DFT results

CdCr₂Se₄ (space group Fd-3m), fixed CdCr₂S₄ cell | r²SCAN | largest atomic spin magnetic moment 2.721 μB
V2SSe2 (space group P-3m1), at 1 GPa | LDA | largest atomic spin magnetic moment 1.355 μB
Sc2TiBiO6 (space group R3) | PBE | largest atomic spin magnetic moment 0.157 μB
O₇Ru₂Sr₃ (space group I4/mmm) | PBE (remark: doubtful) | largest atomic spin magnetic moment 1.072 μB